Simulation summary

Task: estimate the PET-OMat-S (machine-learned potential) result for Y6AlGaN2 (Fm-3m) (+4.5% shear strain between [110] and [001]).
Answer: elastic strain energy 8.682 meV per atom and tangential stress 2.861 GPa

Q: What does GFN1-xTB (tight binding) give for ordered Ga0.25Al0.75As (P-43m, #215) ((001) biaxial strain, ε∥ = +3%, ε⊥ = 0)?
A: The elastic strain energy is 16.12 meV per atom and the average in-plane normal stress (+ tensile, − compressive) is 3.562 GPa.

Task: estimate the DFT-LDA result for 2H-BaNiO3 (P63/mmc) (-3% uniaxial strain along [0001]).
Answer: elastic strain energy 9.710 meV per atom and tension-positive uniaxial stress -8.183 GPa

Task: estimate the CHGNet 0.3.0 (machine-learned potential) result for intermetallic Ta2Co3Cu (R-3m, #166) (+4.5% shear, axes [0001] and [1-100]).
Answer: elastic strain energy 3.519 meV per atom and tangential stress 2.052 GPa

Task: estimate the Stillinger-Weber (force field) result for ordered Cd0.5Zn0.5Te (Pmc21, #26) (+3% shear, axes [100] and [001]).
Answer: elastic strain energy 1.574 meV per atom and tangential stress 0.548 GPa

Task: estimate the GGA-PBEsol result for RbCdSbBr3Cl3 (P1, #1) (uniaxial strain ε = +0.8% along [100]).
Answer: elastic strain energy 0.090 meV per atom and tension-positive uniaxial stress 0.102 GPa

Q: What does PET-OMat-S (machine-learned potential) give for GaBAs2 (R3m) (+1% biaxial strain in the (10-10) plane, other dimensions held)?
A: The elastic strain energy is 2.389 meV per atom and the average in-plane normal stress (+ tensile, − compressive) is 2.027 GPa.

Q: What does MACE-MPA-0 (machine-learned potential) give for CrB-type nickel monoboride (+1.5% shear, axes [010] and [100])?
A: The elastic strain energy is 0.691 meV per atom and the tangential stress is 1.855 GPa.

Task: estimate the GGA-PBEsol result for chalcopyrite Ga0.5Al0.5P ((001) in-plane biaxial strain of +3%).
Answer: elastic strain energy 13.92 meV per atom and average in-plane normal stress (+ tensile, − compressive) 3.637 GPa

Task: estimate the GGA-PBEsol result for AgAu2TeSe3I (Cm, #8) (uniaxial strain ε = +1.5% along [001]).
Answer: elastic strain energy 0.111 meV per atom and tension-positive uniaxial stress 0.091 GPa

Task: estimate the SevenNet-0 (machine-learned potential) result for rubidium indium thallium selenide (RbIn2TlSe4) (P-6m2, #187) ((10-10) in-plane biaxial strain of -1%).
Answer: elastic strain energy 0.844 meV per atom and average in-plane normal stress (+ tensile, − compressive) -0.470 GPa

Q: What does SevenNet-0 (machine-learned potential) give for Ga2NAs (P3m1, #156) ((11-20) in-plane biaxial strain of +1%)?
A: The elastic strain energy is 0.746 meV per atom and the average in-plane normal stress (+ tensile, − compressive) is 0.649 GPa.

Q: What does PET-MAD-S 1.6+D3(BJ) (machine-learned potential) give for Al5C3N (P63mc, #186) ((0001) in-plane biaxial strain of -2%)?
A: The elastic strain energy is 12.32 meV per atom and the average in-plane normal stress (+ tensile, − compressive) is -9.126 GPa.

Task: estimate the SevenNet-0 (machine-learned potential) result for CaB2HfO6 (R-3c, #167) ((0001) in-plane biaxial strain of -3.6%).
Answer: elastic strain energy 21.89 meV per atom and average in-plane normal stress (+ tensile, − compressive) -8.519 GPa

Task: estimate the GGA-PBEsol result for yttrium platinum antimonide (F-43m, #216) (uniaxial strain ∥ [111]: -2.25%, transverse dimensions constant).
Answer: elastic strain energy 7.922 meV per atom and tension-positive uniaxial stress -4.471 GPa

Task: estimate the rigid-ion Morse (force field) result for dimagnesium silicate (Cmc21, #36) ((001) biaxial strain, ε∥ = +2.4%, ε⊥ = 0).
Answer: elastic strain energy 12.12 meV per atom and average in-plane normal stress (+ tensile, − compressive) 7.882 GPa

Task: estimate the PET-OMat-S+D3(BJ) (machine-learned potential) result for 4H-stannic sulfide (uniaxial strain ε = -3.6% along [11-20]).
Answer: elastic strain energy 11.72 meV per atom and tension-positive uniaxial stress -4.657 GPa

Task: estimate the TPSS result for ordered Si0.5Ge0.5 (P-3m1, #164) ((0001) in-plane biaxial strain of -1.5%).
Answer: elastic strain energy 13.10 meV per atom and average in-plane normal stress (+ tensile, − compressive) -3.348 GPa

Task: estimate the DFT-LDA result for face-centered cubic gold ((111) in-plane biaxial strain of +3%) (remark: doubtful).
Answer: elastic strain energy 13.27 meV per atom

Task: estimate the HSEsol result for Si (Ia-3) (+1% biaxial strain in the (111) plane, other dimensions held).
Answer: elastic strain energy 2.555 meV per atom and average in-plane normal stress (+ tensile, − compressive) 2.347 GPa

Task: estimate the GGA-PBEsol result for delafossite copper aluminum dioxide (R-3m, #166) (uniaxial strain ε = -2% along [0001]).
Answer: elastic strain energy 6.941 meV per atom and tension-positive uniaxial stress -11.02 GPa

Q: What does GAM give for In5AlP4Sb2 (P3m1, #156) (uniaxial strain ε = +0.75% along [1-100])?
A: The elastic strain energy is 0.205 meV per atom and the tension-positive uniaxial stress is 0.425 GPa.

Q: What does rev-vdW-DF2 give for strontium indium oxide (Sr3InO) (Pm-3m, #221) ((001) in-plane biaxial strain of -2%) (remark: doubtful)?
A: The elastic strain energy is 3.517 meV per atom.

Q: What does rVV10 give for ordered Si0.5Ge0.5Cl2 (Pmn21, #31) ((100) in-plane biaxial strain of +3%)?
A: The elastic strain energy is 2.995 meV per atom and the average in-plane normal stress (+ tensile, − compressive) is 0.514 GPa.

Task: estimate the MEAM (force field) result for aluminium nitride (P42/mnm, #136) ((110) in-plane biaxial strain of -1%) (remark: doubtful: it relaxed to a cell whose proportions differ from the given one's by over 8%).
Answer: elastic strain energy 2.663 meV per atom and average in-plane normal stress (+ tensile, − compressive) -3.975 GPa

Task: estimate the MACE-MPA-0+D3(BJ) (machine-learned potential) result for Ca3GeO (Imma, #74) ((001) in-plane biaxial strain of +2.25%).
Answer: elastic strain energy 8.701 meV per atom and average in-plane normal stress (+ tensile, − compressive) 2.876 GPa

Task: estimate the PET-MAD-S 1.6 (machine-learned potential) result for rocksalt hafnium(III) nitride (Fm-3m, #225) (uniaxial strain ε = -2.4% along [111]).
Answer: elastic strain energy 5.302 meV per atom and tension-positive uniaxial stress -5.903 GPa

Q: What does CHGNet 0.3.0+D3(BJ) (machine-learned potential) give for potassium lithium titanium selenide (K2Li2TiSe4) (C222, #21) (+0.75% shear, axes [100] and [001])?
A: The elastic strain energy is 0.027 meV per atom and the tangential stress is 0.042 GPa.

Task: estimate the PET-OMAD-S (machine-learned potential) result for Rh2PdAuNi4Ge4 (I4mm) (-0.8% biaxial strain in the (001) plane).
Answer: elastic strain energy 1.492 meV per atom and average in-plane normal stress (+ tensile, − compressive) -2.303 GPa

Q: What does vdW-DF2 give for MgZn3Se2Te2 (P3m1) (-3.6% biaxial strain in the (0001) plane, other dimensions held)?
A: The elastic strain energy is 24.05 meV per atom and the average in-plane normal stress (+ tensile, − compressive) is -3.825 GPa.

Q: What does r2SCAN+D3(BJ) give for As2SSe2 (R-3m) (-1.5% biaxial strain in the (0001) plane)?
A: The elastic strain energy is 4.682 meV per atom and the average in-plane normal stress (+ tensile, − compressive) is -2.278 GPa.

Q: What does GGA-PBEsol give for scandium aluminum fluoride (Sc2AlF9) (P-3m1, #164) ((0001) in-plane biaxial strain of -2.4%)?
A: The elastic strain energy is 6.128 meV per atom and the average in-plane normal stress (+ tensile, − compressive) is -2.814 GPa.